DFT results

We ran PBEsol on HSE06 geometries on the Be_Ga–Fᵢ center in GaN (charge -1, spin 1/2, about Cs symmetry, nucleus: Ga with 4 N at 1.96 to 1.97 Å, 2.46 Å from the atom with the most spin) and found that its ⁶⁹Ga nuclear quadrupole coupling eQV_zz/h is 4.37 MHz and its Voronoi atomic spin population ρ is 0.007 electrons.